Pr2SiN3 (Cmce) was studied in r²SCAN, where its formation energy per atom equals -1.4 eV per atom.
Within r²SCAN, Li4TaO5 (I4/m, no. 87) is found to have a formation energy per atom of -2.4 eV per atom.
Within r²SCAN, HfAu2 (I4/mmm, no. 139) is found to have a formation energy per atom of -0.6 eV per atom.
ScRh2Sn2 (Pmmn, no. 59) was studied in r²SCAN, where its formation energy per atom equals -0.8 eV per atom.
Ni5Si2 (P4/mmm) was studied in r²SCAN, where its formation energy per atom equals -0.4 eV per atom. When Ni5Si2 (P321) is measured, the formation enthalpy is -302 kJ/mol (298 K).
La3Si2 (P4/mbm, no. 127) was studied in r²SCAN+rVV10, where its formation energy per atom equals -0.7 eV per atom.
AuCu3-type UGe3 (Pm-3m, no. 221) was studied in r²SCAN, where its formation energy per atom equals -0.3 eV per atom. Experiment gives it a formation enthalpy of -25.5 kcal/mol (298 K).
Within r²SCAN, SrIrAl4Si2 (P4/mmm, no. 123) is found to have a formation energy per atom of -0.6 eV per atom.